1. PdP₂S₆ (C2, monoclinic): rVV10 VRH shear modulus G 14.67 GPa, modulus of elasticity (Hill average) 37.70 GPa, ν_H 0.285
2. CaYSeS (R3m, rhombohedral), neutral V_Se, periodic cell with 28 atoms: DFT (r2SCAN) density of states N(E) averaged over approximately E_F ± 0.4 eV 0.372 states/eV per atom
3. Bi₂Sb₄S₂Te₇ (P3m1, trigonal), neutral V_Bi (next to 6 Te), periodic cell with 45 atoms: rVV10 calculated HOMO-LUMO gap 0.000 eV
4. Au₅In (P4/mmm, tetragonal), Ag_Au (next to 9 Au and 1 In), substituted fraction x = 1/20: hybrid DFT (HSE06) density of states N(E) averaged over approximately E_F ± 0.4 eV 0.275 states/eV per atom
5. HfFeIrGa (F-43m), (110) surface, 8.7 Å film: MS0 net spin moment 0.4 μ_B/atom
6. (110)-oriented CrGeO₄ surface (I4₁md, tetragonal), 6.6 Å thick: DFT (LDA) net spin moment 0.3 μ_B/atom
7. Mg6PtIn2 (P31m), Ga substituting for In, 1 in 12: mBEEF density of states N(E) averaged over approximately E_F ± 0.4 eV 0.352 states/eV per atom
8. (100)-oriented CeTiGe surface (P4/nmm, tetragonal), 10.0 Å thick: DFT-PBEsol mean distance to the closest neighbouring atom 2.748 angstrom, slab thickness between the outermost nuclei 8.106 angstrom, smallest interatomic separation 2.597 angstrom
9. LaPtAuAl₂ (P4/nmm, tetragonal): hybrid DFT (HSE06) (remark: doubtful: it includes the strain energy of another functional's geometry) formation energy from the elements -1.0 eV/atom
10. Gd₃AlO₆ (Cmc2₁, orthorhombic), neutral Cuᵢ, 40-atom supercell, elemental reference states: MS-PBEl (remark: doubtful: it includes the strain energy of another functional's geometry) E_form 5.0 eV
11. TiVGe (Pnma, orthorhombic): MACE-MPA-0 (machine-learned potential) formation energy from the elements -0.5 eV/atom
12. CuZn2GaS4 (I-42m), Br substituting for S, 25% Br: DFT-PBEsol calculated largest gap near E_F 0.401 eV, calculated HOMO-LUMO gap 0.000 eV
13. Y2NiSi2 (C2/m): DFT (r2SCAN) density of states N(E) averaged over approximately E_F ± 0.4 eV 0.614 states/eV per atom
14. (010)-oriented SrAu₂SnS₄ surface (I222, orthorhombic), 7.6 Å thick: DFT (r2SCAN) surface energy 0.4 J/m2
15. HBiSe₂O₆ (Cmc2₁, orthorhombic), neutral Bi_Se (site 2 of 2), periodic cell with 60 atoms: HSE06+D3(BJ) calculated largest gap near E_F 3.360 eV, calculated HOMO-LUMO gap 1.066 eV, net spin magnetization integrated over the cell 1 Bohr magnetons, largest local magnetic moment (spin contribution) 0.185 Bohr magnetons
16. (010)-oriented CdHgSe₂ surface (Cm, monoclinic), 4.3 Å thick: HISS CBM depth below vacuum 3.8 eV
17. Ir₄NbSn₇ (Amm2, orthorhombic), intermediate pair: AM05 (remark: doubtful: it includes the strain energy of another functional's geometry) pair interaction energy E_int (negative values indicate attraction) 0.190 eV
18. Rb₄I₇Cl (Amm2, orthorhombic): DFT (LDA) (remark: doubtful) hole effective mass m_h* harmonically averaged over directions 0.790 m0
19. Mg₂CdZnSe₄ (Cm, monoclinic), neutral V_Se (next to 1 Cd, 2 Mg and 1 Zn), 32-atom supercell, elemental reference states: hybrid DFT (HSE06) E_form 3.7 eV
20. Hf2Si (P-62m): HSEsol calculated energy band gap 0.0 eV
21. (112̄0)-oriented WMo₃Ru₄ surface (P6̄m2, hexagonal), 5.5 Å thick: hybrid DFT (HSE06) calculated energy band gap 0.0 eV
22. Hf₃SiC (Cmcm, orthorhombic): hybrid DFT (HSE06) density of states N(E) averaged over approximately E_F ± 0.4 eV 0.401 states/eV per atom
23. Na₂TiNi₂S₄ (C2/m, monoclinic): DFT (r2SCAN) Debye temperature derived from elastic moduli 364.0 K
24. (101̄0)-oriented Au₇Cu₂ surface (P6̄2m, hexagonal), 20.0 Å thick: hybrid DFT (HSE06) density of states N(E) averaged over approximately E_F ± 0.2 eV 0.259 states/eV per atom
25. BaPdCuSi (R3m, rhombohedral), Ag_Cu, 12.5% Ag-doped: DFT (r2SCAN) density of states N(E) averaged over approximately E_F ± 0.4 eV 0.448 states/eV per atom
26. Pb₃CdS₄ (Imm2, orthorhombic), Ag_Pb (5-fold site), substituted fraction x = 1/9: hybrid DFT (HSE06) (remark: doubtful: it includes the strain energy of another functional's geometry) substitutional energy 1.6 eV
27. KRbAg₂O₄ (Amm2, orthorhombic): optPBE-vdW compression modulus 31 GPa
28. Sr₂HfS₄ (Pbam, orthorhombic): hybrid DFT (HSE06) calculated lowest direct bandgap 2.438 eV
29. VTaCSe₂, Br_Se (next to 3 Ta) in a sheet, 25% Br-doped: DFT (r2SCAN) separation of the outermost nuclei along the surface normal 5.712 angstrom, ⟨d_NN⟩ (dopant site, 3-fold coordination) 2.715 angstrom, change in the in-plane area per atom 2.379 %
30. Cu₁₄ZnGe (Amm2, orthorhombic), neutral V_Cu (site 2 of 7), periodic cell with 48 atoms: DFT (LDA) density of states N(E) averaged over approximately E_F ± 0.4 eV 0.308 states/eV per atom
31. CaS2 (Immm): HISS mean atomic volume 23 Å^3/atom
32. InMnF₃ (P1̄, triclinic): hybrid DFT (HSE06) (remark: not the ground state) calculated largest gap near E_F 2.912 eV, calculated HOMO-LUMO gap 2.912 eV, largest local magnetic moment (spin contribution) 4.383 Bohr magnetons